Simulation summary

Cd4Al2Fe in C2/m
functional: MACE-MPA-0 (machine-learned potential)
volume per atom: 19.1 Å^3/atom

AlMnSi in P4/nmm
functional: GGA-PBEsol
volume per atom: 13.6 Å^3/atom